Cs5TaCu2P4 (P21/c), temperature: 200 by r²SCAN → proportion of heat-carrying phonon scattering due to four-phonon interactions in an r2SCAN BTE calculation at 200 K 13 %, MFP below which phonons contribute 50% of κ_lat at 200 K (r²SCAN, BTE) 1.6 nm